DFT results

Crystal	Space group	Theory	Remark	Result
Hf<sub>2</sub>V<sub>2</sub>N<sub>3</sub>	I4/mmm	r2SCAN+rVV10	doubtful: it includes the strain energy of another functional's geometry	enthalpy of formation -1.5 eV atom⁻¹
Hf<sub>2</sub>TiS<sub>4</sub>Se<sub>2</sub>	Cm	r2SCAN+D3(BJ)	-	atomic volume 22 Å³ per atom